We ran PBEsol on the band of the umbrella of CH3 bonded to Si (3 modes per cell) at the reacting site after the step SiMe3(NMe2) → SiMe3* + NMe2* on bare p(2x2) Ge(100) slab with buckled Ge–Ge dimers (cell covering 1.3 square nanometres) (remark: not checked against measurements; the product may have lower forms; rough, from few k-points) and found that its infrared band strength per cell, summed over the two in-plane axes is 230 km/mol. We ran RPBE on r²SCAN geometries on Li_Ir in a-Ir₄₅Ta₅₅ (averaged over the different sites) (remark: not checked against measurements; a learned potential made the glass; only 2 sites gave a value; sites were chosen for an easy hop of the host's atom) and found that its E_b(solute–V_Ir), neighbouring pair, positive for attraction is -0.22 eV. When a C atom (bonded to 3 H and C, and to Ti of the surface; one of 2 alike) of intact adsorbed Ti(OiPr)4 on bare C54-TiSi2(001) (coverage 0.64 per nm²) is calculated with RPBE ΔSCF on r²SCAN+rVV10 geometries (remark: its lab check passed, but had no case like this; the thin slab distorts; the surface is metastable, as it has a lower form), the C 1s core-level binding energy relative to E_F (calibrated against one experimental peak) is 285.03 eV. We ran r²SCAN with semicore states on an In atom (bonded to 6 O at 2.11 to 2.24 Å) in amorphous multicomponent oxide with In, Ga and Zn cations in a mole ratio of 2:1:3 (pristine, quenched model 3) (remark: such values missed their lab check, which had only other elements; a learned potential made the glass) and found that its ¹¹⁵In quadrupole coupling C_Q (eQV_zz/h) is -178 MHz. When COOH adsorbed on Ir(111) precovered with 1.9 (Cp) per nm² (1.61 nm² cell) is calculated with rev-vdW-DF2 (remark: this method missed its lab check on clean surfaces; the layer has a lower arrangement that the search missed), the energy of formation from H₂O(g), CH₄(g) and H₂(g) is 1.03 eV. We ran LAK with a full core hole on r²SCAN geometries on an O atom (of a hydroxyl; neighbours Zn at 2.03 Å (which has 4 O), In at 2.22 Å (6 O), In at 2.41 Å (5 O); H at 0.980 Å; 0.98 Å from the defect) at interstitial H (charge +1; as a hydroxyl; nearest metals In at 2.4 Å, Zn at 2.4 Å, In at 2.7 Å, Zn at 2.7 Å and In at 2.7 Å) in indium zinc oxide (amorphous, 1 In per 1 Zn) (broadening = 1 eV, energy calibrated to expt. ZnO peak) (remark: such values missed their lab check; a learned potential made the glass) and found that its O K-edge absorption threshold (taken at a cross-section of 0.25 Mb) is 533.33 eV, its centre of gravity of the oxygen K-edge X-ray absorption spectrum over 528–548 eV is 539.26 eV, its energy position of peak 1 of 2 in the O K-edge X-ray absorption near-edge structure is 535.6 eV and its energy of the 2nd of 2 maxima in the oxygen K-edge X-ray absorption spectrum is 539.8 eV. When the reaction Si-O + CH3OH → Si-OCH3 + H-O of one molecule with one Si-O bond in P2O5-SiO2 glass with an atomic ratio Si:P of 8:1 (model composition Si₃₂P₄O₇₄) (at one 1.63 Å bond selected for a low transition-state energy, attacked Si coordinated by 4 O, leaving O by 1 P and 1 Si, Si–O–P angle 155°) is calculated with PBE0-D3(BJ) on r²SCAN+rVV10 geometries (remark: barely checked against measurements; the glass is a bond-switching model; probably about 0.2 eV too low, to judge by coupled cluster on molecules), the transition state energy E_TS (referenced to the free gas and pristine glass) is 0.35 eV and the ΔE‡ relative to the molecule's lowest minimum beside the bond is 0.80 eV. We ran r²SCAN on Ge on B's site at the As core of the 30° Shockley partial in BAs in F-43m (Burgers vector 1/6⟨112⟩, line along ⟨110⟩, glide plane (111), core structure: glide set, with its core atoms paired along the line, one defect per 13.5 Å of line) (remark: this method missed its lab check in Si; includes the potential of a charged line, which depends on the cell) and found that its segregation energy to the dislocation with E_F at VBM + 0.11 eV, sign chosen so that positive means attraction is 0.50 eV and its segregation energy to the dislocation with E_F at VBM + 0.7 eV, sign chosen so that positive means attraction is 0.90 eV. We ran RPBE on an isolated Al adatom at an Ge-alloyed B-type step edge on Al(111) (Ge in alternate edge sites) (remark: the adatom is metastable, as it's lower once it enters or rearranges the surface; the added element's arrangement is assumed) and found that its step-foot site energy referenced to the terrace is -0.451 eV. We ran PBEsol on HSE06 geometries on interstitial H (charge -1; 4.8 Å into the Al0.25Ga0.75N from the interface at the Ga face (0001) of GaN; nearest its centre are H at 0.0 Å, Al at 1.8 Å and Ga at 1.8 Å) in a stack of pseudomorphic Al0.25Ga0.75N on GaN(0001) (remark: atoms' shifts narrowly missed their lab check; one small model of the interface; the alloy is an ordered stand-in) and found that its defect-induced initial-state Al 2p core-level shift for one atom 1.8 Å from the defect center is -0.51 eV, its defect-induced Ga 2p XPS binding energy shift in the initial-state approximation, averaged over 2 atoms located 1.8 Å from the center of the defect is -0.66 eV, its defect-induced initial-state N 1s binding-energy shift averaged over 2 atoms 2.3 Å from the defect center (lower-valued of 2 site types at that distance) is -0.71 eV, its initial-state contribution to the defect-induced N 1s binding-energy shift ΔE_B, averaged over 3 atoms 2.3 Å from the defect center (algebraically higher of 2 distinct shifts at that distance) is -0.48 eV, its defect-induced initial-state N 1s core-level shift for one atom 2.4 Å from the defect center is -0.71 eV and its defect-induced Ga 2p XPS binding energy shift in the initial-state approximation, averaged over 2 atoms located 2.6 Å from the center of the defect is -0.32 eV. When Zr in place of one Co atom 0.1 Å below the Co/Si-terminated CoSi(100) surface is calculated with rev-vdW-DF2 (remark: this method missed its lab check on pure metals; the clean slab may be magnetic), the E_sub (Zr from Zr(s), Co to FM Co(s)) is 0.25 eV. When the reaction TiCl4 → TiCl3* + Cl* (dissociative adsorption) on bare GaN(10-10) (calculated in a cell of 0.99 square nanometers) is calculated with r²SCAN+rVV10 (remark: other bonds change too; the saddle covers only a later part of the step), the zero-point correction to the activation barrier (from the start of the path) is -0.01 eV and the zero-point vibrational energy (ZPVE) correction to the transition state energy with respect to the isolated reactants is 0.00 eV. We ran LC-ωPBE-D3(BJ)/SMD//B3LYP-D4 on the reaction of HF with Si(OH)₃–OSi(OH)₃ (model compound for SiO₂) that cleaves the Si–O linkage in aqueous solution (associative attack at 1 molar etchant, with 6 more water molecules included explicitly) (remark: this method missed its lab check; the change with temperature is unreliable) and found that its base-10 logarithm of the per-bond Eyring rate in s⁻¹ at 80 °C and an etchant concentration of 1 mol L⁻¹ is 3.3. We ran RPBE ΔSCF on r²SCAN+rVV10 geometries on a surface Mo atom (bonded to 2 O and 10 Mo, and to N of the adsorbate; 1.0 Å below the adsorbate-free surface's top heavy atom) beside intact adsorbed Ti(NMe2)4 on Mo(110) with one threefold-site O atom per two top-layer Mo atoms (2×1 periodicity) (adsorbate coverage of 0.89 per nm²) (remark: its lab check passed, but had no case like this; at best metastable, as a reacted form is lower) and found that its Mo 3d5/2 core-level binding energy relative to E_F (calibrated against one experimental peak) is 228.31 eV and its Mo 3d5/2 core-level shift with respect to the substrate line is 0.41 eV. We ran rev-vdW-DF2 on the reaction AlClF* → AlCl* + F* on Al/Ru-terminated RuAl(110) and found that its Al-F bond length in the transition state (breaking bond) is 2.71 Å, its transition-state imaginary-mode wavenumber with immobile slab atoms, sign dropped is 107 cm-1, its net Bader charge of the adsorbate at the transition state is 0.09 e and its ZPE correction to E_a,fwd is -0.02 eV. We ran r²SCAN on an O atom (bonded to 2 Ga and 1 Zn; 2.95 Å from the defect) at an O vacancy (charge 0; the missing O was bonded to 1 In, 1 Ga and 2 Zn; nearest metals Ga at 1.6 Å, Zn at 1.7 Å, In at 2.1 Å, Zn at 2.6 Å and Ga at 3.3 Å) in amorphous In-Ga-Zn oxide (In:Ga:Zn = 1:1:4) (remark: not checked against measurements; a learned potential made the glass; with the core hole its sign may differ) and found that its initial-state oxygen 1s core-electron binding energy minus its mean value in the film without defects is -0.26 eV and its O 1s BE shift (initial state only, same atom, defective minus pristine) is -0.08 eV. We ran r²SCAN on HSE06 geometries on Hg on Ge's site in rutile GeO2 in P42/mnm (charge 0, spin 1, about D2h symmetry, nucleus: O with 2 Ge at 1.84 to 1.87 Å and 1 Hg at 2.08 Å, 2.08 Å from the atom with the most spin, mean of 4 alike) and found that its nuclear quadrupole coupling constant of ¹⁷O is 9.15 MHz and its integrated spin magnetization in the atom's Voronoi volume is 0.220 electrons. We ran r²SCAN on interstitial hydrogen close to the interface of o-HfO₂(100) with amorphous SiO₂ (2.8 Å into the amorphous SiO2 from interface 2, bonded to 1 O at charge +1, bonded to 1 Hf + 1 Si at charge -1, Fermi level at the VBM of orthorhombic HfO2, against H2 molecules) (remark: one site in one model; its depth differs with its charge; not checked against measurements) and found that its ΔE_f, charge state +1 is -3.17 eV and its ΔE_f, charge state -1 is 3.80 eV. When an O atom (bonded to 3 In and 1 Zn; 3.21 Å from the defect) at interstitial H (charge -1; as H on metal; nearest metals In at 1.7 Å, Zn at 1.8 Å, In at 2.1 Å, In at 3.3 Å and In at 3.4 Å) in indium zinc oxide (amorphous, 2 In per 1 Zn) is calculated with r²SCAN (remark: not checked against measurements; a learned potential made the glass; usually not the lowest form at this charge; without the cell's charged background, about 0.2 eV higher per unit of positive charge; with the core hole its sign may differ), the initial-state oxygen 1s core-electron binding energy minus its mean value in the film without defects is 0.15 eV and the O 1s BE shift (initial state only, same atom, defective minus pristine) is -0.04 eV. We ran r²SCAN+rVV10 on one Br atom on freestanding graphene with a single-ring hole passivated by 6 H atoms, one on each rim atom (remark: r2SCAN+rVV10 missed the one such barrier measured) and found that its TS energy for crossing the sheet (free-atom reference) is 1.12 eV, its E_TS for penetration relative to ½ Br₂ is 2.27 eV and its ΔE_TS (permeation, pristine-sheet adatom reference) is 1.86 eV. When N on O's site next to Zn on Sn's site in rutile SnO2 in P42/mnm (charge +2, spin 1/2, about C1 symmetry, nucleus: Sn with 6 O at 1.99 to 2.26 Å, 3.17 Å from the atom with the most spin) is calculated with DD-PBE0 on HSE06 geometries, the integrated spin magnetization in the atom's Voronoi volume is 0.011 electrons. We ran HSE06 on interstitial O near the interface of SiO₂ on the polar faces of GaN (0.2 Å into the GaN from interface 1, the Ga face, (0001), of GaN against SiO2, bonded to 2 Ga + 1 N at charge +2, bonded to 3 Ga at charge -2) (remark: one site in one model; shallow levels aren't counted) and found that its energetically favoured charge state with E_F at the top of the GaN valence band is 1 e and its charge state with the lowest formation energy for E_F at the CBM of GaN is -2 e. When the gas-phase protolysis Cu(iPr-amd) + H2O2 → Cu(OOH) + HiPr-amd (HiPr-amd: N,N'-diisopropylacetamidine, iPr-amd: N,N'-diisopropylacetamidinate) is calculated with collision-limit rate theory on ωB97M-V//ωB97X-D3(BJ) (remark: this method missed its lab check on rates; no saddle was found, and the real rate may be far lower; the pair may be trapped as a complex), the log10 rate constant (upper bound, cm3 molecule-1 s-1, 100 °C, high-P limit) is -14.3, the log10 rate constant (upper bound, cm3 molecule-1 s-1, 200 °C, high-P limit) is -12.9, the log10 rate constant (upper bound, cm3 molecule-1 s-1, 300 °C, high-P limit) is -11.9 and the log10 rate constant (upper bound, cm3 molecule-1 s-1, 400 °C, high-P limit) is -11.3. When Li-doped wurtzite ZnO with 4.17% cation substitution and compensating O vacancies on 2.08% of O sites (σ = 0, single SQS configuration, Zn₄₆Li₂O₄₇) is calculated with PBEsol (remark: not checked against measurements), the c-axis longitudinal acoustic velocity with piezoelectric stiffening is 6.18 km s⁻¹. We ran HSE06-D3(BJ) on r²SCAN+rVV10 geometries on a bilayer of H-WSeTe (Te-W-Se from the bottom) on H-WSeTe (Se-W-Te from the bottom) midway between AbA BcB and AbA CaC stacking (stacking order: bottom → top, anions: uppercase) (remark: not checked against measurements; sensitive to the layer spacing, which this method didn't relax) and found that its total energy referenced to the AbA BcB-stacked structure is 35.67 meV per unit cell. We ran r²SCAN+rVV10 on monolayer 1T-ZrSe₂ (free-standing) containing CH_Se (remark: depends on the cell's size; one charge is never the lowest in HSE06 (negative U); such values missed their lab check) and found that its (+/0) donor level above the valence band is -0.20 eV, its (+/0) donor level below the conduction band is 1.04 eV and its (+1/0) charge transition level relative to the vacuum level is -6.19 eV. We ran optB88-vdW//rev-vdW-DF2 on the surface step Cu(CH₃C(O)CHC(CH₂)O)_ads → Cu_ads + CH₃C(O)CHC(CH₂)O_ads on Al/Cu-terminated θ-CuAl₂(101) (remark: this method puts whole depositions too far uphill) and found that its Δ_rE for separately adsorbed species is -0.31 eV. When a nearest-neighbor Hf(Al)–V(Al) pair in aluminum nitride (charge +1, spin 3/2, about Cs symmetry, nucleus: Hf with 4 N at 1.96 to 2.07 Å, part of the defect, 4.47 Å from the atom with the most spin) is calculated with HSE06 (remark: the ground state is unsure; the isotropic part lacks core polarization), the ¹⁷⁷Hf A-tensor eigenvalue of smallest magnitude is -1.95 MHz, the intermediate-magnitude principal value of the ¹⁷⁷Hf hyperfine tensor is -2.68 MHz and the ¹⁷⁷Hf HFC principal value A_ii (greatest in magnitude) is -3.06 MHz. We ran r²SCAN ΔSCF on r²SCAN+rVV10 geometries on an O atom (bonded to H and C; accepting an H bond from O, donating an H bond to O) of intact adsorbed hexafluoroacetylacetone (enol) on hydroxylated monoclinic HfO₂(001) surface (7.6 bridging OH/nm²) (adsorbate coverage of 0.95 per nm²) (remark: its lab check passed, but had no case like this; at best metastable, as a reacted form is lower) and found that its BE(O 1s) relative to E_vac of the surface prior to adsorption (single-line experimental calibration) is 538.57 eV, its O 1s core-level shift with respect to the substrate line is 3.26 eV, its initial-state O 1s chemical shift referenced to the substrate signal is 1.70 eV and its final-state contribution to the O 1s core-level shift relative to the substrate peak is 1.56 eV. When zirconium disulfide in P3̄m1, No. 164 (1T polytype, shear on the (0001) plane along [21̄1̄0], all other stress components relaxed) is calculated with r²SCAN+rVV10 (remark: the indices depend on the axes' setting, which may be turned 180° about c from the usual one), the true shear stress at a shear strain of 9.6% is 0.50 GPa, the true shear stress at a shear strain of 10.5% is 0.49 GPa and the true shear stress at a shear strain of 14% is 0.35 GPa. When a Zn atom (bonded to 4 O; 3.61 Å from the defect) at an O vacancy (charge +2; the missing O was bonded to 1 In and 3 Zn; nearest metals Zn at 2.1 Å, Zn at 2.1 Å, In at 2.5 Å, Zn at 2.8 Å and In at 3.3 Å) in indium zinc oxide (amorphous, 1 In per 3 Zn) is calculated with r²SCAN (remark: such values missed their lab check; a learned potential made the glass), the C_Q(⁶⁷Zn) is 26.0 MHz and the quadrupolar asymmetry parameter η_Q is 0.30. We ran RPBE on r²SCAN geometries on vacancy-mediated migration of Zr in hafnium diboride in P6/mmm, No. 191 (Hf-site species + V_Hf pair, chemical-potential range cut off by elemental precipitation or spontaneous vacancies, stability against other compounds not imposed) (remark: the same calculation in r2SCAN missed its lab check; may not be converged with the cell's size; diffusion in real samples may be far faster) and found that its Q with thermal equilibrium vacancies (Hf-rich limit) is 10.69 eV and its Q with thermal equilibrium vacancies (B-rich limit) is 7.75 eV.